Compound	System	Theory	Remark	Result
low quartz (SiO2)	palladium interstitial	r2SCAN	-	distance between Pd and its nearest neighbor O in the +2 charge state 2.13 Å; distance between Pd and its nearest neighbor O in the +1 charge state 2.13 Å; distance between Pd and its nearest neighbor O in the 0 charge state 2.07 Å; distance between Pd and its nearest neighbor Si in the -1 charge state 2.27 Å; distance between Pd and its nearest neighbor Si in the -2 charge state 2.28 Å
low-density amorphous InGaZnO4 (4.75 g/cm³)	O atom (neighbours Ga at 1.94 Å (which has 3 O), Zn at 2.10 Å (4 O), In at 2.22 Å (4 O), In at 2.35 Å (5 O); H at 1.90 Å; 1.9 Å from the defect) at an O vacancy holding two H (charge +1; as two H on metals; the missing O was bonded to 2 In and 1 Ga; nearest metals Ga at 1.7 Å, In at 2.0 Å, In at 2.4 Å, Ga at 3.3 Å and Zn at 3.9 Å)	HSE06 on r2SCAN geometries	a learned potential made the glass; the structure isn't a minimum in HSE06; this form is never the stable one in HSE06	s-orbital spin population in the atom's PAW sphere 0.011 electrons; p component of the local spin magnetization in the PAW sphere 0.171 electrons